Calculated properties

At the MS0 level, the neutral point defect Ga_i in Sc3PdGa5 [P31m, #157] (27-atom supercell, elemental reference states) (remark: doubtful: it includes the strain energy of another functional's geometry) shows a ΔEf of 3.27 eV.
At the optB88-vdW level, Zr4Ru [I4/m] shows a calculated electronic band gap of 0.00 eV.
At the DFT-PBEsol level, the point defect Co_Ti in B11 TiAu [P4/nmm, #129] (1 out of 16) shows a density of states N(E) averaged over approximately EF ± 0.4 eV of 0.689 states/eV per atom, a total magnetization of the cell of 0.000 Bohr magnetons and a maximum spin magnetic moment on a single atom of 0.000 Bohr magnetons.
According to DFT-PBEsol, the neutral point defect V_Sb in ordered InP0.75Sb0.25 [R3m, #160] (cell size N_atoms = 32) (remark: doubtful) has a total magnetization of the cell of 0.481 Bohr magnetons and a maximum spin magnetic moment on a single atom of 0.040 Bohr magnetons.
According to DFT-HSE06, Si [P2_1/m, #11] has a calculated largest gap near EF of 1.445 eV and a calculated HOMO-LUMO energy gap ΔEHL of 1.445 eV. Experiment gives Si (phase not stated) a band gap of 1.12 eV (indirect, intrinsic).
At the DFT-r2SCAN level, the neutral point defect F_i in MgPbSe2 [P-1, #2] (cell size N_atoms = 32) shows a maximum host-atom displacement Δr_max of 1.234 Å.
According to DFT (LDA), the point defect Fe_Co in CoCrP2 [P2_1/m, #11] (Fe doping level: 12.5%) has a density of states N(E) averaged over approximately EF ± 0.4 eV of 0.669 states/eV per atom.
At the DFT-r2SCAN level, the neutral point defect In_Zr in ZrInSb2 [Amm2, #38] (24-atom supercell, elemental reference states) shows a ΔEf of 2.58 eV.
At the MACE-MPA-0 (machine-learned potential) level, YInSe2 [R3m, #160] shows a minimum optical phonon frequency ω_min at the Γ point (imaginary modes negative) of 33.16 cm^-1.
At the r2SCAN+D3(BJ) level, a two-dimensional crystal of SiS [Cmc2_1, #36] (1-layer) shows an energy of cleavage of 0.25 J m⁻².
According to PET-OMat-S (machine-learned potential), Ni2Cu7 [P-62m] has a bulk modulus of 154 GPa.
According to r2SCAN+rVV10, the point defect Ni_Ru in TaMoRu3Pt3 [P-6m2, #187] (1 out of 9) (remark: doubtful: it includes the strain energy of another functional's geometry) has a ΔE_sub of 0.11 eV.
At the DFT-r2SCAN level, the (100) face of LaNiRhSn2 [P4/nmm, #129] (4.4 Å thick film) shows a surface energy γ of 1.08 J m⁻².
According to DFT-r2SCAN, the point defect Te_Sb (site 2 of 2) in ordered GaAs0.75Sb0.25 [Cm, #8] (1 out of 6) (remark: doubtful) has a ΔE_sub of 0.35 eV.
According to DFT-PBEsol, the (001) surface of TaRh2 [Pnma] (4.1 Å film) has a surface energy γ of 2.58 J m⁻².
According to DFT-r2SCAN, Pd2Sn [P-62m, #189] has a density of states N(E) averaged over approximately EF ± 0.4 eV of 0.275 states/eV per atom.
According to PET-OMAD-S (machine-learned potential), a neutral Te interstitial in La3Bi2Te [Immm] (30-atom cell, from the pure elements) has a ΔEf of 0.58 eV.
According to DFT-HSE06, the (100) face of MnCo [Pmma, #51] (9.7 Å thick film) (remark: doubtful: it includes the strain energy of another functional's geometry) has a surface energy γ of 3.34 J m⁻².
According to DFT-HSE06, the (110) surface of Zr3NbN3 [Cmcm] (12.6 Å film) has a calculated electronic band gap of 0.00 eV.
According to DFT (LDA), the (101) face of Ag2Cu5 [I4/mmm, #139] (8.2 Å thick film) has an E_vac − EF of 4.79 eV.
According to BLYP, the (010) face of RhNiCu2 [C2/m, #12] (7.7 Å thick film) has a magnetic moment of 0.19 Bohr magnetons per atom.
At the BEEF-vdW level, the point defect Ga_Al in CrCuAl [P4/nmm, #129] (1 out of 8) shows a ΔE_sub of 0.40 eV.
According to DFT-r2SCAN, Pt2PdIn4 [R-3m, #166] has an E_f of -0.53 eV per atom.
At the optB88-vdW level, Nb2GaB [P6_3/mmc, #194] shows a density of states N(E) averaged over approximately EF ± 0.4 eV of 0.320 states/eV per atom.
According to DFT-r2SCAN, the neutral point defect H_i in La5GeSe4 [I4/m, #87] (cell size N_atoms = 30) has a maximum host-atom displacement Δr_max of 0.167 Å.
According to r2SCAN+D3(BJ), Sn3S2Se4 [P-3m1, #164] has an a-axis lattice constant of 3.771 Å and a cell parameter along the c axis of 18.40 Å.
According to r2SCAN+SOC, the point defect As_Bi in tetragonal scheelite BiVO4 (1 out of 4) has a ΔE_sub of 0.82 eV.
According to DFT-HSE06, the (10-11) face of FeRh4Si2 [R-3m, #166] (3.5 Å thick film) has a magnetic moment of 0.74 Bohr magnetons per atom.
According to DFT-r2SCAN, LaPt3B [Pm, #6] has a density of states N(E) averaged over approximately EF ± 0.4 eV of 0.166 states/eV per atom.
According to r2SCAN+D3(BJ), a two-dimensional crystal of PH4Br [P4/nmm, #129] (3 monolayers) has a CBM effective mass of 0.77 m0.
According to DFT-PBEsol, ε-Ag3Sn [Pmmn, #59] has a calculated electronic band gap of 0.00 eV. In the lab, it shows a band gap of 0 eV (a metal, no gap).
According to r2SCAN+D3(BJ), Cl substituting for Te (site 1 of 2) in Sn2S3Te [P1] (1 in 4) has an a-axis lattice constant of 3.760 Å, a unit-cell parameter b of 6.516 Å, a cell parameter along the c axis of 12.94 Å, a ⟨dNN⟩ (dopant site, 3-fold coordination) of 2.797 Å and a change in average atomic volume of -1.525 %.